Computed values

| Formula | Symmetry | Method | Longitudinal sound velocity v_l (polycrystalline) [km/s] | Transverse elastic wave velocity in the polycrystal [km/s] | Debye temperature derived from elastic moduli [K] | measured |
|---|---|---|---|---|---|---|
| In4Ga2As2PSb3 | C2 | PET-MAD-S 1.6 (machine-learned potential) | 4.003 | 2.228 | 240.7 | - |
| PbSbAsO6 | P312 | PBEsol | 5.170 | 2.741 | 380.8 | - |
| Zr4NiPd3Sn4 | P-43m | PBE | 4.992 | 2.732 | 327.8 | - |
| Al6AsP2Sb3 | Cm | PET-OMat-S (machine-learned potential) | 5.322 | 2.992 | 335.6 | - |
| L12 Ni3Fe | - | EAM (force field) | 5.393 | 2.838 | 423.6 | Ni3Fe (phase not stated): Debye temperature 400 K (calorimetric, approximate value, specific heat) |
| zinc blende gallium arsenide | - | LDA | 4.994 | 2.916 | 342.5 | longitudinal speed of sound 5.12 km/s, transverse speed of sound 3.35 km/s (single crystal, 300 K, piezoelectrically active shear mode), Debye temperature 345 K |
| Ga3Al2InN6 | P31m | r²SCAN+rVV10 | 7.804 | 4.401 | 644.6 | - |
| AlIn3Ga2As6 | P1 | PET-OMat-S (machine-learned potential) | 4.312 | 2.434 | 270.3 | - |
| zinc blende germanium carbide | - | CHGNet 0.3.0 (machine-learned potential) | 6.421 | 2.102 | 309.3 | - |
| InAl2AsSb2 | Cm | PBE | 4.354 | 2.471 | 264.1 | - |
| cubic indium phosphide | F-43m | PBEsol | 4.777 | 2.591 | 292.8 | longitudinal speed of sound 5.13 km/s (zincblende, 300 K), transverse speed of sound 3.1 km/s (zincblende, 300 K), Debye temperature 321 K (zincblende, 0 K) |
| Al2Ga2AsPSb2 | Pm | PET-OMat-S (machine-learned potential) | 4.755 | 2.736 | 305.0 | - |